First-principles data

Calculations on orthorhombic ZrIrCo intermetallic (Imma, no. 74) with DFT (r2SCAN) yield a DOS within ~0.4 eV of E_F of 1.104 states/eV per atom.

With DFT (PBEsol), we obtain for a (100)-oriented surface of tetragonal Mg2AgGaSe4 (magnesium silver gallium selenide) (I-42m, no. 121) (11.9 Å film) a surface energy of 0.71 J m⁻².

Calculations on monoclinic RuSe2 (ruthenium selenide) (C2/m, no. 12) with rVV10 (remark: doubtful: the gap is so narrow that the bands may be crossed or inverted) yield a calculated bandgap energy of 0.05 eV. As measured, RuSe2 (pyrite, Pa-3) has an optical gap of 1.0 eV (polycrystal).

Calculations on Nb4CoIr3Pb4 (P-43m) with LDA (VWN) (remark: doubtful: it includes the strain energy of another functional's geometry) yield a ΔE_mix vs. F-43m NbIrPb and F-43m NbCoPb of 9.681 meV atom⁻¹.

With SCAN+rVV10, we obtain for a substitutional silver impurity at the magnesium site in tetragonal BaMgBiF (barium magnesium bismuth fluoride) (P4/nmm, no. 129) (1 in 8) (remark: doubtful: it includes the strain energy of another functional's geometry) an energy of substitution of 0.99 eV.

Calculations on trigonal Al10Ga2SiAs5Sb6 (P3m1, no. 156) (middle pair) with hybrid DFT (HSE06) (remark: doubtful: it includes the strain energy of another functional's geometry) yield a pair interaction energy (negative = attractive) of -0.061 eV.

Calculations on La substituting for Y in YRh3Cu2 (P6/mmm) (1 in 6) with DFT (PBEsol) yield a DOS within ~0.4 eV of E_F of 0.938 states/eV per atom.

Calculations on a (100)-oriented surface of orthorhombic LaBiTe (lanthanum bismuth telluride) (Pnma, no. 62) (8.0 Å film) with PET-OMAD-S (machine-learned potential) yield a surface energy of 0.81 J m⁻².

With OFR2, we obtain for a (010)-oriented surface of orthorhombic Ti6TaIn5 intermetallic (Cmmm, no. 65) (13.1 Å film) an E_vac − E_F of 4.26 eV.

Calculations on a neutral silicon vacancy (next to 1 Si and 3 Sn) in triclinic Sn5Ge3Si4 (P1, no. 1) (24-atom cell) with AM05 yield a calculated HOMO-LUMO energy gap ΔE_HL of 0.000 eV.

Calculations on a thin (001)-oriented layer of PbBa4At4 (about 11 Å thick (on the ordered crystal's own axes), with Cl for the outermost At) with TASK yield an ionization potential of 1.85 eV.

Calculations on triclinic KCl2 (potassium chloride) (P-1, no. 2) with evGW0@r2SCAN yield a calculated bandgap energy of 5.85 eV.

Calculations on a substitutional titanium impurity at the gallium site (site 1 of 2) in hexagonal GaSe (gallium selenide) (P-6m2, no. 187) (1 in 16) with hybrid DFT (HSE06) yield a calculated HOMO-LUMO energy gap ΔE_HL of 1.362 eV, a net μ_spin per cell of 1 μB and a maximum site-projected spin moment of 0.883 μB.

With hybrid DFT (HSE06), we obtain for a substitutional cadmium impurity at the thallium site (next to 2 At and 4 Br) in orthorhombic Tl4Br3At (Cmmm, no. 65) (1 in 16) (remark: doubtful: it includes the strain energy of another functional's geometry) an energy of substitution of 1.37 eV.

Calculations on a (110)-oriented surface of tetragonal V2MoAu intermetallic (P4/mmm, no. 123) (8.8 Å film) with hybrid DFT (HSE06) yield a calculated bandgap energy of 0.00 eV.

Calculations on Na4InRh3Se8 (R-3m) with DFT (PBEsol) yield a c33 of 62.28 GPa, a c44 of 21.22 GPa, an ω_max(Γ) of the simulation cell of 237.2 cm⁻¹, a ΔE_mix vs. R-3m NaRhSe2 and R-3m NaInSe2 of 15.66 meV atom⁻¹, a Poisson's ratio (Voigt–Reuss–Hill average) of 0.280 and a longitudinal wave velocity of the polycrystalline aggregate of 3.970 km s⁻¹.

Calculations on a substitutional carbon impurity at the germanium site in trigonal GeSb4Te7 (1 in 4) with r2SCAN+rVV10 yield a calculated largest energy gap near the Fermi level of 0.373 eV and a calculated HOMO-LUMO energy gap ΔE_HL of 0.373 eV. Experiment gives GeSb4Te7 (amorphous) an optical gap of 0.5 eV (film, optical transmission).

Calculations on a substitutional sodium impurity at the calcium site in Co-åkermanite (CoCa2Si2O7) (1 in 8) with r2SCAN+rVV10 yield an energy of substitution of 3.21 eV.

With hybrid DFT (HSE06), we obtain for a substitutional tungsten impurity at the zirconium site in tetragonal YZrCo2 intermetallic (P4/mmm, no. 123) (1 in 8) (remark: doubtful: it includes the strain energy of another functional's geometry) an energy of substitution of 1.81 eV.

Calculations on BaFeSi3 (I4mm) with DFT (PBEsol) yield a frequency of the lowest Γ-point optical mode (negative values denote imaginary frequencies) of 141.1 cm⁻¹.

With HSEsol, we obtain for a (110)-oriented surface of cubic RuRhAl2 intermetallic (Fm-3m, no. 225) (4.2 Å film) (remark: doubtful: it includes the strain energy of another functional's geometry) a surface energy of 2.80 J m⁻².

Calculations on orthorhombic SrPtAs2 (strontium platinum arsenide) (Cmcm, no. 63) with DFT (r2SCAN) yield a V/N of 22.1 Å³ per atom.

With DFT (r2SCAN), we obtain for a (10-11)-oriented surface of trigonal UBi2O6 (uranium bismuth oxide) (P-3m1, no. 164) (9.5 Å film) a surface energy of 0.36 J m⁻².

With DFT (r2SCAN), we obtain for the (10-10) surface of AgBr3 (R-3m) (12.1 Å film) a surface energy of 0.10 J m⁻².